First-principles data

When gaseous GeCl3(OPh)⁺ (doublet, cation of: trichloro(phenoxy)germane) is calculated with ωB97X-D3(BJ), the Hirshfeld spin population on the phenoxo ligand is 0.98. We ran ωB97X-D3(BJ) on gaseous GaCl2(OPh)⁺ (doublet, cation of: dichloro(phenoxo)gallium) and found that its Hirshfeld spin population on the phenoxo ligand is 0.98. When gaseous InCl2(OPh)⁻ (doublet, anion of: dichloro(phenoxo)indium) is calculated with ωB97X-D3(BJ), the Hirshfeld spin population on the phenoxo ligand is 0.10.